First-principles data

1. ordered Ga0.5Al0.5As (space group #156), +1.5% biaxial strain in the (0001) plane: GGA-PBEsol direction-averaged hole mass mh (harmonic mean) 0.211 mₑ, strain energy Es 4.998 meV atom⁻¹, mean biaxial stress (tension positive) 2.305 GPa